Formula; Case; Theory; Remark; O K-edge XANES onset energy at σ = 0.25 Mb [eV]; E_centroid (O K-edge XAS, 528–548 eV) [eV]; O K-edge XAS peak position (1st of 5 peaks) [eV]; O K-edge photoabsorption peak location (no. 2 of 5) [eV]; O K-edge XANES peak position (peak 3 of 5) [eV]; Location of the 4th of 5 maxima in the O K-edge absorption cross-section [eV]
a-InGaZnO4 obtained at a quenching rate of 270 K ps⁻¹; O atom (neighbours Zn at 1.93 Å (which has 4 O), Zn at 1.94 Å (3 O), Zn at 1.98 Å (4 O), In at 2.34 Å (6 O)), pristine structure from quench run 6, 1 eV line broadening, absolute energy scale set by the measured peak of ZnO; r2SCAN with a full core hole; "such values missed their lab check; a learned potential made the glass"; 531.96; 538.66; 534.7; 536.9; 541.0; 542.7